SiTi in Pnma, interstitial S (S$_{i}$) diffusion, along [001], the slowest diffusion direction
functional: r²SCAN + harmonic transition-state theory
remark: not checked against measurements; most of the impurity would be trapped at vacancies, so a measured diffusivity would be lower
log10 of the diffusivity in m²/s (100 °C): -36.3
log10 of the diffusivity in m²/s (400 °C): -22.8
log10 of the diffusivity in m²/s (800 °C): -16.6
activation energy of diffusion (Arrhenius slope at 400 °C): 2.24 eV
log10 of the diffusion prefactor D0 in m²/s (400 °C): -6.1

Si$_2$Zr in Cmcm, interstitial B (B$_{i}$) diffusion, kick-out configuration with B in place of Si at the energy minimum, transport along the fastest axis [100]
functional: PBEsol + harmonic transition-state theory on rescaled r²SCAN geometries and vibrations
remark: not checked against measurements; one saddle of the network is mostly a move of host atoms, with an assumed prefactor; an unconverged hop may be higher; most of the impurity would be trapped at vacancies, so a measured diffusivity would be lower
log10 of the diffusivity in m²/s (100 °C): -20.3
log10 of the diffusivity in m²/s (400 °C): -14.1
log10 of the diffusivity in m²/s (800 °C): -11.1
activation energy of diffusion (Arrhenius slope at 400 °C): 1.04 eV
log10 of the diffusion prefactor D0 in m²/s (400 °C): -6.3

Ni$_3$Si in Pm-3m, interstitial Br (Br$_{i}$) diffusion, resting state: Br_Si + kicked-out Si
functional: PBEsol + harmonic transition-state theory on rescaled r²SCAN geometries and vibrations
remark: not checked against measurements; the small cell strains the interstitial, raising its energy; the small cell strains the saddle, raising its energy; one saddle of the network is mostly a move of host atoms, with an assumed prefactor; most of the impurity would be trapped at vacancies, so a measured diffusivity would be lower; reaching this path from the most stable site may cost more
log10 of the diffusivity in m²/s (100 °C): -15.8
log10 of the diffusivity in m²/s (400 °C): -12.3
log10 of the diffusivity in m²/s (800 °C): -10.7
activation energy of diffusion (Arrhenius slope at 400 °C): 0.58 eV
log10 of the diffusion prefactor D0 in m²/s (400 °C): -7.9

an extra He atom in amorphous Ru50Ta50, mean over cells, no tunneling
functional: r²SCAN + harmonic transition-state theory
remark: not checked against measurements; a site's energy may be too low, if the glass itself settled; for H in metallic glasses such barriers are mostly above the measured ones; a learned potential made the glass; may be off by several orders of magnitude
log10 of the diffusivity in m²/s (25 °C): -30.5
log10 of the diffusivity in m²/s (100 °C): -25.6
log10 of the diffusivity in m²/s (400 °C): -16.9

MoSi$_2$ in I4/mmm, interstitial S (S$_{i}$) diffusion, along [001], the slowest diffusion direction
functional: r²SCAN+rVV10 + harmonic transition-state theory on rescaled r²SCAN geometries and vibrations
remark: not checked against measurements; most of the impurity would be trapped at vacancies, so a measured diffusivity would be lower
log10 of the diffusivity in m²/s (100 °C): -23.3
log10 of the diffusivity in m²/s (400 °C): -15.9
log10 of the diffusivity in m²/s (800 °C): -12.5
activation energy of diffusion (Arrhenius slope at 400 °C): 1.22 eV
log10 of the diffusion prefactor D0 in m²/s (400 °C): -6.7

B$_2$Ta in P6/mmm, interstitial O (O$_{i}$) diffusion, along [001], the slowest diffusion direction
functional: r²SCAN + harmonic transition-state theory
remark: not checked against measurements; the real crystal is probably full of vacancies, unlike this ideal one; a lower path may have been missed; most of the impurity would be trapped at vacancies, so a measured diffusivity would be lower
log10 of the diffusivity in m²/s (100 °C): -24.6
log10 of the diffusivity in m²/s (400 °C): -16.4
log10 of the diffusivity in m²/s (800 °C): -12.5
activation energy of diffusion (Arrhenius slope at 400 °C): 1.37 eV
log10 of the diffusion prefactor D0 in m²/s (400 °C): -6.1

MoN in Pnma, interstitial O (O$_{i}$) diffusion, O replacing N at rest, the N atom expelled, D along [100] (slowest direction)
functional: PBEsol + harmonic transition-state theory on rescaled r²SCAN geometries and vibrations
remark: not checked against measurements; the lowest interstitial has a host atom off its site, which may take a high barrier to reach; in the undisturbed crystal it would dissolve less, bind to vacancies much more strongly and perhaps move faster; the small cell strains the saddle, raising its energy; one saddle of the network is mostly a move of host atoms, with an assumed prefactor; one hop wasn't confirmed by a DFT saddle, so a barrier may be higher; a lower path may have been missed; most of the impurity would be trapped at vacancies, so a measured diffusivity would be lower; reaching this path from the most stable site may cost more
log10 of the diffusivity in m²/s (100 °C): -51.4
log10 of the diffusivity in m²/s (400 °C): -31.6
log10 of the diffusivity in m²/s (800 °C): -22.5
activation energy of diffusion (Arrhenius slope at 400 °C): 3.28 eV
log10 of the diffusion prefactor D0 in m²/s (400 °C): -7.0

CoSi$_2$ in Fm-3m, interstitial P (P$_{i}$) diffusion, resting state: P_Co + kicked-out Co
functional: r²SCAN + harmonic transition-state theory
remark: not checked against measurements; most of the impurity would be trapped at vacancies, so a measured diffusivity would be lower; reaching this path from the most stable site may cost more
log10 of the diffusivity in m²/s (100 °C): -44.7
log10 of the diffusivity in m²/s (400 °C): -27.7
log10 of the diffusivity in m²/s (800 °C): -19.8
activation energy of diffusion (Arrhenius slope at 400 °C): 2.83 eV
log10 of the diffusion prefactor D0 in m²/s (400 °C): -6.5

Hf in P6$_3$/mmc, interstitial Cl (Cl$_{i}$) diffusion, along [001], the slowest diffusion direction
functional: RPBE + harmonic transition-state theory on rescaled r²SCAN geometries and vibrations
remark: not checked against measurements
log10 of the diffusivity in m²/s (100 °C): -33.1
log10 of the diffusivity in m²/s (400 °C): -21.0
log10 of the diffusivity in m²/s (800 °C): -15.4
activation energy of diffusion (Arrhenius slope at 400 °C): 2.01 eV
log10 of the diffusion prefactor D0 in m²/s (400 °C): -6.0

CNb in Fm-3m, interstitial F (F$_{i}$) diffusion, resting state: F_C + kicked-out C
functional: PBEsol + harmonic transition-state theory on rescaled r²SCAN geometries and vibrations
remark: not checked against measurements; one saddle of the network is mostly a move of host atoms, with an assumed prefactor; most of the impurity would be trapped at vacancies, so a measured diffusivity would be lower
log10 of the diffusivity in m²/s (100 °C): -38.2
log10 of the diffusivity in m²/s (400 °C): -24.9
log10 of the diffusivity in m²/s (800 °C): -18.7
activation energy of diffusion (Arrhenius slope at 400 °C): 2.21 eV
log10 of the diffusion prefactor D0 in m²/s (400 °C): -8.3

WSi2 in I4/mmm, C migration by the interstitial mechanism, in the slowest direction, along [001]
functional: r²SCAN + harmonic transition-state theory
remark: not checked against measurements; most of the impurity would be trapped at vacancies, so a measured diffusivity would be lower
log10 of the diffusivity in m²/s (100 °C): -18.6
log10 of the diffusivity in m²/s (400 °C): -13.1
log10 of the diffusivity in m²/s (800 °C): -10.6
activation energy of diffusion (Arrhenius slope at 400 °C): 0.91 eV
log10 of the diffusion prefactor D0 in m²/s (400 °C): -6.3

B$_2$Ti in P6/mmm, interstitial C (C$_{i}$) diffusion, direction of maximum diffusivity, which lies in the (001) plane
functional: RPBE + harmonic transition-state theory on rescaled r²SCAN geometries and vibrations
remark: not checked against measurements; one hop wasn't confirmed by a DFT saddle, so a barrier may be higher; most of the impurity would be trapped at vacancies, so a measured diffusivity would be lower; reaching this path from the most stable site may cost more
log10 of the diffusivity in m²/s (100 °C): -8.5
log10 of the diffusivity in m²/s (400 °C): -8.2
log10 of the diffusivity in m²/s (800 °C): -8.0
activation energy of diffusion (Arrhenius slope at 400 °C): 0.06 eV
log10 of the diffusion prefactor D0 in m²/s (400 °C): -7.8

CoSi in P213, I migration by the interstitial mechanism, at rest I takes a site of Si and pushes that atom out
functional: r²SCAN+rVV10 + harmonic transition-state theory on rescaled r²SCAN geometries and vibrations
remark: not checked against measurements; the small cell strains the interstitial, raising its energy; the small cell strains the saddle, raising its energy; one saddle of the network is mostly a move of host atoms, with an assumed prefactor; most of the impurity would be trapped at vacancies, so a measured diffusivity would be lower
log10 of the diffusivity in m²/s (100 °C): -44.7
log10 of the diffusivity in m²/s (400 °C): -28.3
log10 of the diffusivity in m²/s (800 °C): -20.8
activation energy of diffusion (Arrhenius slope at 400 °C): 2.72 eV
log10 of the diffusion prefactor D0 in m²/s (400 °C): -8.0

additional Ar atom in a-Ru$_{50}$Ta$_{50}$, without quantum tunnelling, averaged across cells
functional: RPBE + harmonic transition-state theory on rescaled r²SCAN geometries and vibrations
remark: not checked against measurements; a site's energy may be too low, if the glass itself settled; a most stable site has a host atom moved to another place, and a lower one may have been missed; the chain of hops may not join up in DFT; for H in metallic glasses such barriers are mostly above the measured ones; a learned potential made the glass; may be off by several orders of magnitude
log10 of the diffusivity in m²/s (25 °C): -50.2
log10 of the diffusivity in m²/s (100 °C): -41.5
log10 of the diffusivity in m²/s (400 °C): -26.0

additional O atom in a-Ta$_{50}$N$_{32}$O$_{18}$, without quantum tunnelling, averaged across cells
functional: RPBE + harmonic transition-state theory on rescaled r²SCAN geometries and vibrations
remark: not checked against measurements; the glass itself settled at a site, which makes this unsure; a most stable site has a host atom moved to another place, and a lower one may have been missed; the chain of hops may not join up in DFT; exchange with the host's own atoms wasn't searched, and may be easier; for H in metallic glasses such barriers are mostly above the measured ones; a learned potential made the glass; may be off by several orders of magnitude
log10 of the diffusivity in m²/s (25 °C): -45.0
log10 of the diffusivity in m²/s (100 °C): -37.2
log10 of the diffusivity in m²/s (400 °C): -23.6